Compound, Space group, Case, Theory, Remark, Result
MgCdHg2Se4 (magnesium cadmium mercury selenide), P3m1, "-3% biaxial strain parallel to (0001), zero out-of-plane strain", GGA-PBEsol, -, strain energy per atom 19.83 meV/atom; mean in-plane stress σ∥ (positive = tensile) -3.865 GPa
Ta-W-Mo compound TaW2Mo13, P4/mmm, -, OFR2, doubtful, average DOS within approximately ±0.4 eV of the Fermi level 0.580 states/eV per atom
Hf-Zr-Pt-Co compound HfZrPtCo, F-43m, -, MACE-MPA-0 (machine-learned potential), -, mean atomic volume 18 Å³ per atom
Mn3Ta5, P4/mmm, -, r2SCAN-L, -, average DOS within approximately ±0.2 eV of the Fermi level 0.333 states/eV per atom